According to hybrid DFT (HSE06), the nitrogen–scandium complex (N$_{O}$–Sc$_{Hf}$) in baddeleyite-type HfO$_2$ (ground-state configuration in each charge state) (remark: the pair may not be bound; not checked against measurements) has an E$_f$(strained) − E$_f$(unstrained) for q = -2 at E$_F$ = E$_{VBM}$, hydrostatic ΔV/V$_0$ = -1.5% of 99 meV, an E$_f$(strained) − E$_f$(unstrained) for q = -2 at E$_F$ = E$_{VBM}$, hydrostatic ΔV/V$_0$ = +1.5% of -62 meV, a strain-induced shift in formation energy under -2% in-plane biaxial strain on (001), q = -2, E$_F$ = E$_{VBM}$ of 275 meV, a strain-induced shift in formation energy under +2% in-plane biaxial strain on (001), q = -2, E$_F$ = E$_{VBM}$ of -179 meV, a ΔE$_f$ (q = -2, E$_F$ = E$_{VBM}$) at -1% strain under uniaxial stress along [100] of 106 meV and a ΔE$_f$ (q = -2, E$_F$ = E$_{VBM}$) at +1% strain under uniaxial stress along [100] of -100 meV. At the hybrid DFT (HSE06) level, Cl on O's site next to Zr on Al's site in alpha-Al2O3 (space group R-3c) (in its lowest form at each charge) (remark: the pair may not be bound; not checked against measurements) shows an E$_f$(strained) − E$_f$(unstrained) for q = +2 at E$_F$ = E$_{VBM}$, hydrostatic ΔV/V$_0$ = -1.5% of 510 meV, an E$_f$(strained) − E$_f$(unstrained) for q = +2 at E$_F$ = E$_{VBM}$, hydrostatic ΔV/V$_0$ = +1.5% of -501 meV, a strain-induced shift in formation energy under -2% in-plane biaxial strain on (001), q = +2, E$_F$ = E$_{VBM}$ of 1349 meV, a strain-induced shift in formation energy under +2% in-plane biaxial strain on (001), q = +2, E$_F$ = E$_{VBM}$ of -865 meV, a formation enthalpy change of the defect in charge state +2 with uniaxial loading along [100] to -1% strain, preferred orientation, Fermi energy at the valence-band edge of 208 meV and a formation enthalpy change of the defect in charge state +2 with uniaxial loading along [100] to +1% strain, preferred orientation, Fermi energy at the valence-band edge of -193 meV. At the hybrid DFT (HSE06) level, Sc on Al's site next to Y on Al's site in wurtzite AlN (space group P63mc) (in its lowest form at each charge) (remark: not checked against measurements) shows a ΔE^f (q = 0, hydrostatic, ΔV/V$_0$ = -1.5%) of 386 meV, a ΔE^f (q = 0, hydrostatic, ΔV/V$_0$ = +1.5%) of -376 meV, a change in defect formation energy at -2% biaxial strain in the (001) plane for charge state 0 of 966 meV, a change in defect formation energy at +2% biaxial strain in the (001) plane for charge state 0 of -994 meV, a change in defect formation energy at -1% strain under uniaxial stress along [100] for charge state 0, most favorable orientation of 168 meV and a change in defect formation energy at +1% strain under uniaxial stress along [100] for charge state 0, most favorable orientation of -184 meV. According to hybrid DFT (HSE06), vanadium incorporated on the aluminum sublattice in rhombohedral perovskite LaAlO$_3$ (ground-state configuration in each charge state) (remark: rough, as the host's stress is far from linear; the supercell may bias an open shell's anisotropy; not checked against measurements) has an E$_f$(strained) − E$_f$(unstrained) for q = +1 at E$_F$ = E$_{VBM}$, hydrostatic ΔV/V$_0$ = -1.5% of 64 meV, an E$_f$(strained) − E$_f$(unstrained) for q = +1 at E$_F$ = E$_{VBM}$, hydrostatic ΔV/V$_0$ = +1.5% of -61 meV, a strain-induced shift in formation energy under +2% in-plane biaxial strain on (001), q = +1, E$_F$ = E$_{VBM}$ of -52 meV, a formation enthalpy change of the defect in charge state +1 with uniaxial loading along [100] to -1% strain, preferred orientation, Fermi energy at the valence-band edge of 78 meV and a formation enthalpy change of the defect in charge state +1 with uniaxial loading along [100] to +1% strain, preferred orientation, Fermi energy at the valence-band edge of 1 meV. At the hybrid DFT (HSE06) level, tellurium incorporated on the arsenic sublattice (Te$_{As}$) in GaAs (ground-state configuration in each charge state) shows an E$_f$(strained) − E$_f$(unstrained) for q = +1 at E$_F$ = E$_{VBM}$, hydrostatic ΔV/V$_0$ = -1.5% of 93 meV, an E$_f$(strained) − E$_f$(unstrained) for q = +1 at E$_F$ = E$_{VBM}$, hydrostatic ΔV/V$_0$ = +1.5% of -90 meV, a strain-induced shift in formation energy under -2% in-plane biaxial strain on (001), q = +1, E$_F$ = E$_{VBM}$ of 223 meV, a strain-induced shift in formation energy under +2% in-plane biaxial strain on (001), q = +1, E$_F$ = E$_{VBM}$ of -1 meV, a ΔE$_f$ (q = +1, E$_F$ = E$_{VBM}$) at -1% strain under uniaxial stress along [110] of 94 meV and a ΔE$_f$ (q = +1, E$_F$ = E$_{VBM}$) at +1% strain under uniaxial stress along [110] of 0 meV. According to hybrid DFT (HSE06), Be on C's site next to a vacancy of C in C (space group Fd-3m) (in its lowest form at each charge) has an E$_f$(strained) − E$_f$(unstrained) for q = -1 at E$_F$ = E$_{VBM}$, hydrostatic ΔV/V$_0$ = -1.5% of 26 meV, an E$_f$(strained) − E$_f$(unstrained) for q = -1 at E$_F$ = E$_{VBM}$, hydrostatic ΔV/V$_0$ = +1.5% of -44 meV, a change in defect formation energy at -2% biaxial strain in the (001) plane, most favorable orientation, charge state -1, Fermi level at the VBM of -230 meV, a change in defect formation energy at +2% biaxial strain in the (001) plane, most favorable orientation, charge state -1, Fermi level at the VBM of -488 meV, a formation enthalpy change of the defect in charge state -1 with uniaxial loading along [110] to -1% strain, preferred orientation, Fermi energy at the valence-band edge of -154 meV and a formation enthalpy change of the defect in charge state -1 with uniaxial loading along [110] to +1% strain, preferred orientation, Fermi energy at the valence-band edge of -224 meV. According to hybrid DFT (HSE06), the aluminum–boron complex (Al$_{Si}$–B$_{Si}$) in 4H-SiC (ground-state configuration in each charge state) (remark: the pair may not be bound; not checked against measurements) has an E$_f$(strained) − E$_f$(unstrained) for q = -2 at E$_F$ = E$_{VBM}$, hydrostatic ΔV/V$_0$ = -1.5% of -52 meV, an E$_f$(strained) − E$_f$(unstrained) for q = -2 at E$_F$ = E$_{VBM}$, hydrostatic ΔV/V$_0$ = +1.5% of 45 meV, a strain-induced shift in formation energy under -2% in-plane biaxial strain on (001), q = -2, E$_F$ = E$_{VBM}$ of -303 meV, a strain-induced shift in formation energy under +2% in-plane biaxial strain on (001), q = -2, E$_F$ = E$_{VBM}$ of -98 meV, a formation enthalpy change of the defect in charge state -2 with uniaxial loading along [100] to -1% strain, preferred orientation, Fermi energy at the valence-band edge of -166 meV and a formation enthalpy change of the defect in charge state -2 with uniaxial loading along [100] to +1% strain, preferred orientation, Fermi energy at the valence-band edge of -58 meV. According to hybrid DFT (HSE06), the nitrogen–silicon complex (N$_{O}$–Si$_{La}$) in A-type La$_2$O$_3$ (ground-state configuration in each charge state) (remark: not checked against measurements) has a ΔE^f (q = 0, hydrostatic, ΔV/V$_0$ = -1.5%) of -28 meV, a ΔE^f (q = 0, hydrostatic, ΔV/V$_0$ = +1.5%) of 3 meV, a change in defect formation energy at -2% biaxial strain in the (001) plane for charge state 0 of -522 meV, a change in defect formation energy at +2% biaxial strain in the (001) plane for charge state 0 of 306 meV, a change in defect formation energy at -1% strain under uniaxial stress along [100] for charge state 0, most favorable orientation of -44 meV and a change in defect formation energy at +1% strain under uniaxial stress along [100] for charge state 0, most favorable orientation of 20 meV.